{"compound": "bare Si(100) in the p(2×2) buckled-dimer reconstruction", "system": "surface Si atom (bonded to 3 Si, and to N of the adsorbate; 0.4 Å below the adsorbate-free surface's top heavy atom) beside reacted SiH2(NHtBu)2 (split into C8H21N2Si (on Si) and H (on Si)), adsorbate coverage of 0.42 per nm²", "method": "r2SCAN on r2SCAN+rVV10 geometries", "remark": "other products may be lower", "Si Bader charge (ground state) [e]": 0.19, "QTAIM charge of Si in the presence of the core hole, including the hole's charge [e]": -0.60}
{"compound": "O(2×2)/Ru(0001) surface with hcp-site O at 1/4 ML coverage", "system": "Si atom (in a molecule with no bond to the surface; bonded to O and 3 C) of intact adsorbed SiMe3(OEt), adsorbate coverage of 0.99 per nm²", "method": "r2SCAN on r2SCAN+rVV10 geometries", "remark": "the hole is probably overscreened in this small cell", "QTAIM charge of Si in the presence of the core hole, including the hole's charge [e]": 2.24, "screening electrons gained by the adsorbate with the core hole (Bader count, which overstates charge transfer)": 0.32}
{"compound": "hydroxylated α-cristobalite SiO₂(101) (single silanols, 4.9 OH/nm²)", "system": "Si atom (in C4H13N2OSi; bonded to O and 2 N, and to O of the surface) of the adsorbed product of the step O-SiH(NMe2)2* + H2O2 → O-Si(NMe2)2(OH)* + H2O (earlier: SiH(NMe2)3 binds at O-H and loses NMe2 as HNMe2), adsorbate coverage of 0.61 per nm²", "method": "r2SCAN on r2SCAN+rVV10 geometries", "remark": "the product may have lower forms", "Si Bader charge (ground state) [e]": 3.15, "QTAIM charge of Si in the presence of the core hole, including the hole's charge [e]": 3.27, "screening electrons gained by the adsorbate with the core hole (Bader count, which overstates charge transfer)": 0.20}
{"compound": "AlN(0001) with H₂O adsorbed on a quarter of the first-layer Al atoms and OH on all the others", "system": "Si atom (bonded to 4 Cl, and to O of the surface) of intact adsorbed SiCl4, adsorbate coverage of 1.00 per nm²", "method": "r2SCAN on r2SCAN+rVV10 geometries", "remark": "the slab has an unscreened polarization field; the surface is metastable, as it has a lower form; partly dissociated, with a bond stretched by over 18%; a bond of the surface opens", "Si Bader charge (ground state) [e]": 2.94, "QTAIM charge of Si in the presence of the core hole, including the hole's charge [e]": 2.39, "screening electrons gained by the adsorbate with the core hole (Bader count, which overstates charge transfer)": 0.28}